Simulation summary

Task: estimate the DFT-r2SCAN result for AuSbO3 (space group C2/m).
Answer: real permittivity ε′ at 633 nm 5.0 and imaginary part of the relative permittivity at 633 nm 0.12

Task: estimate the r2SCAN+rVV10 result for NiSnTe$_4$ (space group No. 10).
Answer: real permittivity ε′ at 633 nm -5.4 and imaginary part of the relative permittivity at 633 nm 21

Task: estimate the DFT-r2SCAN result for Sr$_2$AuIn$_2$ (space group No. 12).
Answer: real permittivity ε′ at 633 nm -2.5 and imaginary part of the relative permittivity at 633 nm 15

Q: What does DFT-r2SCAN give for BaLaIn (space group No. 129)?
A: The real permittivity ε′ at 633 nm is 0.28 and the imaginary part of the relative permittivity at 633 nm is 15.

Task: estimate the DFT-r2SCAN result for Zn$_5$Al (space group No. 12).
Answer: real permittivity ε′ at 633 nm -33 and imaginary part of the relative permittivity at 633 nm 6.7

Q: What does r2SCAN+rVV10 give for spinel ZnSc$_2$Te$_4$?
A: The real permittivity ε′ at 633 nm is 16 and the imaginary part of the relative permittivity at 633 nm is 10.

Q: What does DFT-r2SCAN give for HfZr3Zn2 (space group P4/mmm)?
A: The real permittivity ε′ at 633 nm is -3.9 and the imaginary part of the relative permittivity at 633 nm is 21.

Task: estimate the DFT-r2SCAN result for Mn3Ni2Y (space group Cmmm).
Answer: real permittivity ε′ at 633 nm -2.3 and imaginary part of the relative permittivity at 633 nm 21

Q: What does r2SCAN+rVV10 give for Ba$_2$ZnInN (space group No. 11)?
A: The real permittivity ε′ at 633 nm is 5.7 and the imaginary part of the relative permittivity at 633 nm is 7.8.

Task: estimate the DFT-r2SCAN result for TiVPd (space group No. 129).
Answer: real permittivity ε′ at 633 nm 3.6 and imaginary part of the relative permittivity at 633 nm 26

Q: What does DFT-r2SCAN give for Ti$_2$W$_3$As$_4$ (space group No. 8)?
A: The real permittivity ε′ at 633 nm is 5.0 and the imaginary part of the relative permittivity at 633 nm is 21.

Task: estimate the r2SCAN+rVV10 result for LaRhSb (space group No. 194).
Answer: real permittivity ε′ at 633 nm 0.65 and imaginary part of the relative permittivity at 633 nm 12